DFT results

Within DFT (r2SCAN), Gd4Ag9In3 (space group I4/mmm) is found to have a theoretical band gap Eg of 0.0 eV.

MgCN2 (space group P42/mmc) was studied in DFT (PBE), where its theoretical band gap Eg equals 3.4 eV.

Within hybrid DFT (HSE06), K3VS4 (space group I-43m) is found to have a theoretical band gap Eg of 2.5 eV.

YAc3Te6 (space group R-3c) was studied in r2SCAN+D4, where its theoretical band gap Eg equals 1.3 eV.